Computed values

Br4RbY (C2/c, no. 15) | r²SCAN+rVV10 | cell volume per atom: 44.3 Å³/atom
Cu6MoO8 (Pm-3, no. 200) | HSE06 | cell volume per atom: 10.8 Å³/atom
Ba17Cr12MnS36 (P1, no. 1) | HSE06 | cell volume per atom: 23.7 Å³/atom
CaCoLaNbO6 (Pc, no. 7) | r²SCAN+U | cell volume per atom: 12.4 Å³/atom
B4HfNb (Immm, no. 71) | r2SCAN | cell volume per atom: 9.5 Å³/atom
MnO40S8Ti7 (P1, no. 1) | r2SCAN | cell volume per atom: 12.9 Å³/atom
FGe64 (P-43m, no. 215), spin-unpolarized | r2SCAN | cell volume per atom: 22.6 Å³/atom
Mg8Sc15NbO32 (R-3m) | PBE0 | cell volume per atom: 11.9 Å³/atom